isolated Co atom dissolved interstitially in a-C:H (H atomic fraction 36%), charge state +1, averaged over the lowest-energy site in each cell; r2SCAN meta-GGA (remark: the glass is a bond-switching model); atoms-in-molecules (AIM) charge on Co: 0.81 e; N↑ − N↓: 2 μ_B
orthorhombic ZrSi₂ (Cmcm, no. 63), cobalt diffusion via vacancies, Zr-site substitution with a V_Zr partner, c < a < b setting; r2SCAN meta-GGA; Bader charge on Co at the saddle point: -1.18 e; magnetic moment of Co at the transition state: 0 μ_B; transition-state relaxation volume: 0.8 Å³; shortest Co–Si separation in the transition-state geometry: 2.18 angstrom; shortest Co–Zr separation in the transition-state geometry: 2.58 angstrom
bare CoSi2(111), ending in a Si-Co-Si trilayer, surface Co atom (bonded to 7 Si, and to W of the adsorbate; 0.4 Å below the adsorbate-free surface's top heavy atom) beside intact adsorbed WCl5, coverage 0.91 per nm²; r2SCAN on r2SCAN+rVV10 geometries (remark: may be in another magnetic state; at best metastable, as a reacted form is lower); Bader effective charge of cobalt in the ground state: -1.13 e; Bader charge on Co in the core-hole state, including the charge of the hole: -0.84 e